{"compound": "In3P2Sb", "space_group": "P21", "system": "Sn substituting for Sb, 1 in 4", "method": "GGA-PBEsol", "remark": "doubtful", "energy of substitution [eV]": 0.55}
{"compound": "Co7Ir", "space_group": "Fm-3m, no. 225", "system": "nickel substitutional on cobalt (Ni_Co) (next to 12 Co), 1-in-28 replacement", "method": "GGA-PBEsol", "energy of substitution [eV]": -0.07}
{"compound": "Al3MoSc2", "space_group": "R-3m, no. 166", "system": "niobium substitutional on scandium (Nb_Sc), 1-in-16 replacement", "method": "GAM", "remark": "doubtful: it includes the strain energy of another functional's geometry", "energy of substitution [eV]": 0.20}
{"compound": "Hf8Si", "space_group": "I4/mmm, no. 139", "system": "zirconium substitutional on hafnium (Zr_Hf) (next to 10 Hf and 2 Si), 1-in-24 replacement", "method": "optB86b-vdW", "remark": "doubtful: it includes the strain energy of another functional's geometry", "energy of substitution [eV]": -0.06}
{"compound": "ordered Cd0.8Zn0.2S", "space_group": "I-4, no. 82", "system": "arsenic substitutional on sulfur (As_S) (next to 4 Cd), 1-in-15 replacement", "method": "PET-OMat-S (machine-learned potential)", "energy of substitution [eV]": 2.03}
{"compound": "As3Sc4Te", "space_group": "Cmmm, no. 65", "system": "molybdenum substitutional on scandium (Mo_Sc) (next to 5 As and 1 Te), 1-in-16 replacement", "method": "GGA-PBEsol", "energy of substitution [eV]": 3.68}
{"compound": "Al2C3TaTi4", "space_group": "R3m, no. 160", "system": "boron substitutional on carbon (B_C) (site 3 of 3), 1-in-12 replacement", "method": "PET-MAD-S 1.6 (machine-learned potential)", "energy of substitution [eV]": 1.67}
{"compound": "Mg9In4", "space_group": "I4/m", "system": "Au substituting for Mg (site 3 of 3), 1 in 27", "method": "PET-OMAD-S (machine-learned potential)", "energy of substitution [eV]": -0.74}
{"compound": "Bi2SSeI2", "system": "Te substituting for I (site 2 of 2) in a sheet, 1 in 12", "method": "r2SCAN+D3(BJ)", "remark": "doubtful: it includes the strain energy of another functional's geometry", "energy of substitution [eV]": 1.95}
{"compound": "LaRhP", "space_group": "I41md", "system": "Y substituting for La, 1 in 10", "method": "SevenNet-l3i5 (machine-learned potential)", "energy of substitution [eV]": 0.13}
{"compound": "MoN4TiV2", "space_group": "P3m1, no. 156", "system": "tungsten substitutional on molybdenum (W_Mo), 1-in-4 replacement", "method": "GGA-PBEsol", "energy of substitution [eV]": 0.11}
{"compound": "InPt7", "space_group": "Fm-3m, no. 225", "system": "cadmium substitutional on indium (Cd_In), 1-in-8 replacement", "method": "rev-vdW-DF2", "remark": "doubtful: it includes the strain energy of another functional's geometry", "energy of substitution [eV]": 0.39}